[LDA] tin diselenide, two-dimensional structure, bilayer, 180° twist, Se on top of Se: ionization potential = 6.09 eV
[GGA-PBE] ZrNbHfCN2 (space group P4/mmm), 1 + 1 superlattice: density of states within about 0.4 eV of the Fermi level = 0.336 states/eV per atom